DFT results

compound; symmetry; system; functional; remark; result
trigonal HfNi2As2; P-3m1, no. 164; (11-20) facet, 7.9 Å thick film; LDA; -; density of states within about 0.2 eV of the Fermi level 0.661 states/eV per atom
Zn2SeTe; P3m1; Cl substituting for Te (site 3 of 4), 1 in 12; LDA; doubtful: it includes the strain energy of another functional's geometry; substitution energy 0.27 eV
Ga4N3P; -; (11-20) film, about 8 Å thick (on the ordered crystal's own axes), with As for the outermost P; HSE06; -; ionization potential 5.17 eV
In2GaAlS6; C2/c; (010) surface, 7.8 Å film; HSE03; -; theoretical smallest direct gap 1.763 eV
PtPd4Ni4; I4/mmm; Fe substituting for Ni, 1 in 12; PBEsol; -; "density of states within about 0.4 eV of the Fermi level 1.345 states/eV per atom; spin polarisation near the Fermi level -48.05 %; net spin moment of the cell 16.32 μB; largest spin moment on one atom 3.160 μB"
In5Al3As8; Pm; neutral In vacancy (site 2 of 5), 32-atom cell; MS-B86bl; -; largest spin moment on one atom 0.285 μB
CdI2-type hafnium disulphide; -; 2D sheet, number of layers: 1; r2SCAN+D3(BJ); -; formation energy -1.82 eV/atom
orthorhombic In2BiTe; Cmcm, no. 63; -; PET-OMat-S (machine-learned potential); -; volume 34.4 Å³/atom
monoclinic Nb4AsP3; Pm, no. 6; neutral phosphorus vacancy (V_P) (site 1 of 6), 32-atom simulation cell; PBEsol; -; theoretical gap between filled and empty levels 0.000 eV
tetragonal Rh3Cu; I4/mmm, no. 139; -; PET-OMat-S (machine-learned potential); -; bulk modulus 218 GPa
SrI2-type europium diiodide; -; neutral europium vacancy (V_Eu), 24-atom simulation cell; r2SCAN; -; "net spin moment of the cell 47 μB; largest spin moment on one atom 6.818 μB"
monoclinic MgCd2Cl6; C2/m, no. 12; 2D sheet, number of layers: 1; r2SCAN+D3(BJ); -; theoretical smallest direct gap 4.942 eV